Simulation summary

LAK gives Ni2TaGa [Fm-3m] (r2SCAN structure) (remark: the lattice has imaginary phonons at 295 K in one or more functionals) a ballistic conductance per unit area across the (001) plane of 0.574 ×10¹⁵ S/m², a ballistic conductance per unit area across the (110) plane of 0.597 ×10¹⁵ S/m² and a ballistic conductance per unit area across the (111) plane of 0.624 ×10¹⁵ S/m².